Simulation summary

r2SCAN run on Ga4NP3 (P3m1), +2% [1-100] uniaxial strain finished: strain energy per atom = 2.721 meV/atom, uniaxial tensile stress (negative in compression) = 2.510 GPa
MACE-MPA-0 (machine-learned potential) run on MgTaRuPt (F-43m) (remark: doubtful: the cell is unstable against strain in DFT) finished: second-order elastic constant C11 = 193.1 GPa, second-order elastic constant C12 = 205.5 GPa, second-order elastic constant C44 = 93.97 GPa
PBEsol run on Ta8Sb (I4/mmm) finished: atomic volume = 18.0 Å³/atom
PBEsol run on copper aluminate spinel, +0.5% [001] uniaxial strain finished: density of states within about 0.4 eV of the Fermi energy = 0.484 states/eV per atom, spin polarisation in the vicinity of the Fermi level = -69.49 %, largest atomic spin magnetic moment = 0.635 Bohr magnetons, strain energy per atom = 0.033 meV/atom, uniaxial tensile stress (negative in compression) = 0.412 GPa
PET-OMat-S (machine-learned potential) run on Ag2ZnGeSe2Te2 (C2) finished: formation enthalpy = -0.24 eV/atom
HSE06+D3(BJ) run on GeTe2 (germanium ditelluride) (P2_1/c) finished: theoretical VBM–CBM gap = 0.58 eV [measured: GeTe2 (phase not stated): optical gap = 0.84 eV (film, annealed at 60 °C, partly crystallised, Tauc plot)]
MACE-MPA-0 (machine-learned potential) run on Ti3VRu2Si4 (Amm2), +3% [010] uniaxial strain (remark: doubtful: it relaxed to a cell whose proportions differ from the given one's by over 8%) finished: atomic volume = 14.4 Å³/atom
PBEsol run on CaBi2HfO6 (R3), at a pressure of 8 GPa finished: atomic volume = 13.7 Å³/atom